{"formula": "Ca2Pd2Pt", "sg": "C2/c, #15", "xc": "r2SCAN", "ε′(633 nm)": -0.66, "optical dielectric constant (imaginary part, 633 nm)": 15}